DFT results

r2SCAN run on lanthanum sesquioxide (La2O3) (P-3m1), A-type structure, in shear on (10-11) along [-12-10], other stresses relaxed (remark: the indices depend on the axes' setting, which may be turned 180° about c from the usual one) finished: distance between the La-O neighbours that the load stretches most (at 0% shear strain) = 2.726 Å, distance between the La-O neighbours that the load stretches most (at 1.4% shear strain) = 2.756 Å, distance between the La-O neighbours that the load stretches most (at 3.5% shear strain) = 2.801 Å, distance between the La-O neighbours that the load stretches most (at 7% shear strain) = 2.884 Å, distance between the La-O neighbours that the load stretches most (at 10.5% shear strain) = 2.975 Å, distance between the La-O neighbours that the load stretches most (at 14% shear strain) = 3.073 Å